{"formula": "AlSb:Se (F-43m, [Se] = 1.1×10²¹ cm⁻³, 6.25% of the Sb sublattice)", "case": "r2SCAN+rVV10-optimized lattice of the undoped material, ordered uncharged dopants", "xc": "DFT (r2SCAN)", "remark": "the same calculation in HSE06 missed its lab check", "SOC-induced change in the optical effective mass (undoped host, rigid-band approximation, same electron concentration) [%]": 1}
{"formula": "gaseous Nb(iPr)Cl4", "case": "name: tetrachloro(isopropyl)niobium", "xc": "ωB97M-V without VV10//ωB97X-D3(BJ)", "remark": "not checked against measurements", "rotationally averaged electronic polarisability in the static limit [Å³]": 21.3}
{"formula": "Ta₅N₆", "sg": "P6₃/mcm, #193", "case": "Mn atom occupying a Ta lattice site (Mn_Ta), lowest-energy inequivalent site", "xc": "DFT (r2SCAN)", "remark": "a structure wasn't relaxed in its final electronic state", "Mn Bader charge [e]": 1.40, "magnetic moment on the Mn atom [Bohr magnetons]": 4.05, "relaxation volume ΔV_rel [Å³]": -0.3, "shortest Mn-N interatomic distance [Å]": 2.16}
{"formula": "gas-phase CH₃CH₂I activation by IrCl(CO)₃ through oxidative addition to yield Ir(C₂H₅)ClI(CO)₃", "xc": "ωB97M-V//ωB97X-D3(BJ)", "remark": "this method missed its lab check on activation energies; backside and radical paths weren't searched", "ΔH‡(298 K) relative to separated reactants on the singlet surface [kJ/mol]": 144.0}
{"formula": "Co/Ta(100) (single adatom)", "xc": "DFT-PBEsol", "remark": "the same calculation in r2SCAN+rVV10 missed its lab check on metal adatoms", "ΔE_ads from the free atom (negative = exothermic) [eV]": -6.159}
{"formula": "a shorted capacitor of wurtzite Al0.86B0.14N (0001) between Ti(0001) electrodes", "case": "8 cation planes thick, ordered alloy with zigzag chains of the rarer cation, hcp Ti strained to fit the film, single domain", "xc": "r2SCAN+rVV10", "remark": "the same calculation in HSE06 missed its lab check; an electrode reconstructed; an interface reacted", "electron barrier height for polarization directed away from the interface [eV]": 1.60, "n-type SBH (polarization into the interface) [eV]": 1.60, "hole Schottky barrier height with polarization pointing away from the interface [eV]": 3.13, "hole Schottky barrier height with polarization pointing toward the interface [eV]": 3.13}
{"formula": "amorphous indium gallium zinc oxide with an atomic ratio of In:Ga:Zn = 2:3:1", "case": "In atom (bonded to 5 O; 3.02 Å from the defect) at an O vacancy holding two H (charge +2; as one H on metal and a hydroxyl; the missing O was bonded to 2 In and 2 Ga; nearest metals Ga at 1.9 Å, Ga at 2.4 Å, In at 2.5 Å, In at 3.0 Å and In at 3.4 Å)", "xc": "DFT (r2SCAN)", "remark": "not checked against measurements; a learned potential made the glass; without the cell's charged background, about 0.2 eV higher per unit of positive charge; with the core hole its sign may differ", "initial-state In 1s core-level shift (CLS) from the mean In binding energy in the defect-free film [eV]": 0.54, "initial-state In 1s core-level shift (CLS) from the same atom's binding energy in the pristine structure [eV]": 0.42}
{"formula": "Mo(C₆H₆)(ads) + O(ads) → Mo(ads) + cyclo[CH(O)CHCHCHCHCH](ads) on Mo(321)", "xc": "harmonic transition-state theory on r2SCAN+rVV10//rev-vdW-DF2", "remark": "the same calculation in rev-vdW-DF2 missed its lab check on barriers; an adsorbate's ring lies on the surface, and has nearly left its metal; the barrier may be far too high, as the path may not begin at the reactant's lowest pose; the path's real top is probably higher; only an estimate, as no saddle converged", "200 °C forward rate constant per site at unit coverages, log10(k/s⁻¹)": -16.9, "300 °C forward rate constant per site at unit coverages, log10(k/s⁻¹)": -11.5, "400 °C forward rate constant per site at unit coverages, log10(k/s⁻¹)": -7.8}
{"formula": "Langmuir–Hinshelwood step CH₃OH* + F* → CH₃O* + HF* on the (0001) surface of Ru precovered with 11.8 F per nm²", "case": "cell cross-section 1.02 nm^2", "xc": "harmonic transition-state theory on r2SCAN+rVV10//rev-vdW-DF2", "remark": "the same calculation in rev-vdW-DF2 missed its lab check on clean surfaces' barriers; an adsorbed state may be short-lived; only an estimate, as no saddle converged", "log10 of the backward rate constant in site⁻¹ s⁻¹ at 300 °C and unit coverages": 2.9}
{"formula": "gaseous InCl(NEtMe)", "case": "name: chloro(ethylmethylamido)indium", "xc": "G0W0@ωB97X-D3(BJ)//ωB97X-D3(BJ)", "remark": "not checked against measurements", "BE of occupied level 7 (levels counted from the highest, degeneracies grouped) [eV]": 11.1, "BE of occupied level 8 (levels counted from the highest, degeneracies grouped) [eV]": 12.6, "BE of occupied level 9 (levels counted from the highest, degeneracies grouped) [eV]": 13.1, "BE of occupied level 10 (levels counted from the highest, degeneracies grouped) [eV]": 13.3, "BE of occupied level 11 (levels counted from the highest, degeneracies grouped) [eV]": 13.4, "BE of occupied level 12 (levels counted from the highest, degeneracies grouped) [eV]": 13.9}
{"formula": "amorphous In-Ga oxide (In:Ga = 2:1)", "case": "O atom (bonded to 3 In and 1 Ga; 3.42 Å from the defect) at an O vacancy holding one H (charge +1; as H on metal; the missing O was bonded to 4 In; nearest metals In at 2.1 Å, In at 2.1 Å, In at 2.4 Å, In at 2.5 Å and Ga at 3.4 Å)", "xc": "LAK on r2SCAN geometries", "remark": "such values missed their lab check; a learned potential made the glass", "¹⁷O quadrupole coupling constant (C_Q) [MHz]": 3.16}
{"formula": "Si:Mg (Fd-3m, 3.12 at.% substitutional, N_Mg = 1.5×10²¹ cm⁻³)", "case": "neutral dopants in a periodic supercell, undoped r2SCAN lattice parameters, without SOC", "xc": "HSE06 on r2SCAN geometries", "remark": "not checked against measurements; unreliable, as the coarse k-mesh may polarize the carriers falsely; its carriers are neither clearly free nor bound", "spin splitting at the bottom of the conduction band (E_minority − E_majority) [eV]": 0.045}
{"formula": "rutile (TiO₂)", "case": "Cu atom occupying a Ti lattice site (Cu_Ti), net spin moment: 3 μB for charge 0, 2 μB for charge -1", "xc": "DD-r2SCAN", "remark": "the same atoms are lower as another defect; depends on the cell's size", "total mass-weighted distortion ΔQ (0/-1) [amu^½ Å]": 3.20, "largest single-atom relaxation between charge states 0 and -1 [Å]": 0.23}
{"formula": "iodine adatom on the (111) surface of platinum", "xc": "rev-vdW-DF2", "change in zero-point energy upon adsorption [eV]": 0.02, "q_Bader(ads) [e]": 0.18, "adsorption-induced work function change at a coverage of one adsorbate per 1.29 nm² [eV]": -0.44, "highest adsorbate normal-mode frequency (harmonic approximation) [cm^-1]": 124}
{"formula": "oxygen-deficient ZrO₂ in the antipolar Pbca phase, with 3.12% of oxygen sites empty and no charge compensation", "case": "lattice-matched to the (111) plane of the polar phase at 0% biaxial strain, in its own lowest-energy orientation, Zr₃₂O₆₂ supercell", "xc": "DFT-PBEsol", "remark": "not checked against measurements", "minimum pseudocubic lattice parameter [Å]": 5.033, "median of the three pseudocubic lattice parameters [Å]": 5.051, "maximum pseudocubic lattice parameter [Å]": 5.251}
{"formula": "monoclinic HfO2", "sg": "P21/c", "case": "S on O's site next to W on Hf's site, charge +1, spin 1/2, on the O site with 4 Hf at a mean 2.20 Å, about C1 symmetry, nucleus: S with 1 W at 2.27 Å and 3 Hf at 2.44 to 2.50 Å, part of the defect, 2.27 Å from the atom with the most spin", "xc": "r2SCAN on HSE06 geometries", "e²Qq/h of ³³S [MHz]": -9.10, "site spin magnetisation (Voronoi-cell integration) [electrons]": 0.035}